Within PBEsol, the band of the Si-O stretch of OH bonded to Si (mixed with the wag of SiH2 bonded to N and O; the lower in wavenumber of 2 such; 2 modes per cell) at the reacting site after the step O-SiMe3* + SiH2(NEt2)2 → O-SiH2(NEt2)* + SiMe3(NEt2) (earlier: SiMe3(NMe2) binds at O-H and loses NMe2 as HNMe2) on SiO2(101) (α-cristobalite, 4.9 single silanols/nm²) (1.6 nm² per periodic cell) (remark: such values missed their lab check in r2SCAN+rVV10; the product may have lower forms) is found to have a harmonic band position averaged over modes with intensities as weights of 890 cm^-1.